{"formula": "H at an O vacancy near the interface of SiO2 with Si-strained Si0.75Ge0.25(001)", "case": "1.8 angstroms inside the SiO2 (amorphous) from interface 1", "xc": "r2SCAN meta-GGA", "remark": "one site in one model; not checked against measurements", "binding energy (positive if bound) relative to interstitial H 5.4 Å into the amorphous SiO2 (Fermi level at the VBM of Si0.75Ge0.25) [eV]": 1.35}